First-principles data

When the reaction Si-H* + AlMe2(OiPr) → Si-AlMe(OiPr)* + CH4 (ligand exchange on a hydrogen-ended surface) on Si(111) with all top-layer Si atoms singly H-terminated (in-plane supercell area of 1.15 nm²) is calculated with HSE06-D3(BJ)//r2SCAN+rVV10 (remark: not checked against measurements), the activation barrier (from the adsorbed state) is 1.17 eV, the transition-state energy (relative to the separated reactants) is 0.54 eV, the reverse barrier (from the adsorbed products) is 1.60 eV and the overall barrier (largest rise from any state to a later one, desorption included) is 1.17 eV.
When a free-standing (001) film of 6 cation layers cut from polar orthorhombic (Pca21) Hf0.5Zr0.5O2 (polar axis c, Hf and Zr in alternate planes, at -3% biaxial strain, bare, faces named by its polarization as cut) is calculated with r2SCAN+rVV10 (remark: not checked against measurements; the film left that phase as it relaxed, and what it became depends on the search), the mean bond length of O bound to 2 cations (at the polarization's negative face) is 2.01 Å, the mean Bader charge of O bound to 2 cations (at the polarization's negative face) is -1.26 e, the mean bond length of O bound to 4 cations (at the polarization's negative face) is 2.23 Å and the mean Bader charge of O bound to 4 cations (at the polarization's negative face) is -1.33 e.